DFT results

| Compound | Space group | System | Method | Result |
|---|---|---|---|---|
| tetragonal Mn-Fe-Al compound Mn₃FeAl₄ | P4/mmm, tetragonal | Fe-site Ga (Ga_Fe), 1 in 4 | PBEsol+DMFT | maximum long-time d-shell magnetic moment in the paramagnetic phase 2.392 Bohr magnetons; max. instantaneous d moment 2.838 Bohr magnetons |
| Cu3Mo2O9 | P-1 | Cr substituting for Mo (site 2 of 2), 1 in 4 | PBEsol+DMFT | maximum long-time d-shell magnetic moment in the paramagnetic phase 0.859 Bohr magnetons; max. instantaneous d moment 1.658 Bohr magnetons |
| Ru3NiAl6 | Amm2 | neutral Al vacancy (site 1 of 6), 30-atom cell | PBEsol+DMFT | maximum long-time d-shell magnetic moment in the paramagnetic phase 0.066 Bohr magnetons; max. instantaneous d moment 1.386 Bohr magnetons |
| orthorhombic VMo₂TaS₈ (vanadium molybdenum tantalum sulfide) | Pmm2, orthorhombic | - | PBEsol+DMFT | maximum long-time d-shell magnetic moment in the paramagnetic phase 0.278 Bohr magnetons; max. instantaneous d moment 1.796 Bohr magnetons |
| Mg6YTi | P4/mmm | - | PBEsol+DMFT | maximum long-time d-shell magnetic moment in the paramagnetic phase 2.228 Bohr magnetons; max. instantaneous d moment 2.633 Bohr magnetons |
| Fe2TeSeS2 | Pm | - | PBEsol+DMFT | maximum long-time d-shell magnetic moment in the paramagnetic phase 0.196 Bohr magnetons; max. instantaneous d moment 1.621 Bohr magnetons; quasiparticle mass enhancement 1.237 |
| trigonal ZrNbTe₄ (zirconium niobium telluride) | P-3m1, trigonal | Nb-site Cr (Cr_Nb), 1 in 4 | PBEsol+DMFT | maximum long-time d-shell magnetic moment in the paramagnetic phase 3.362 Bohr magnetons; max. instantaneous d moment 3.593 Bohr magnetons |
| tetragonal perovskite SrRuO₃ | I4/mcm, tetragonal | - | PBEsol+DMFT | maximum long-time d-shell magnetic moment in the paramagnetic phase 1.197 Bohr magnetons; max. instantaneous d moment 1.843 Bohr magnetons |
| hexagonal ScNi₂Sb (scandium nickel antimonide) | P6₃/mmc, hexagonal | - | PBEsol+DMFT | maximum long-time d-shell magnetic moment in the paramagnetic phase 0.066 Bohr magnetons; max. instantaneous d moment 0.968 Bohr magnetons; quasiparticle mass enhancement 1.233 |
| tetragonal ZrWCoSi₂ (zirconium tungsten cobalt silicide) | I-4m2, tetragonal | - | PBEsol+DMFT | maximum long-time d-shell magnetic moment in the paramagnetic phase 0.561 Bohr magnetons; max. instantaneous d moment 1.501 Bohr magnetons |
| monoclinic NaHf₂VF₁₁ (sodium hafnium vanadium fluoride) | C2/m, monoclinic | F-site Cl (Cl_F) (site 1 of 5), 1 in 22 | PBEsol+DMFT | maximum long-time d-shell magnetic moment in the paramagnetic phase 2.969 Bohr magnetons; max. instantaneous d moment 2.999 Bohr magnetons |
| BaLaTi2O6 | P4/mmm | Y substituting for Ba, 1 in 4 | PBEsol+DMFT | maximum long-time d-shell magnetic moment in the paramagnetic phase 0.194 Bohr magnetons; max. instantaneous d moment 1.281 Bohr magnetons |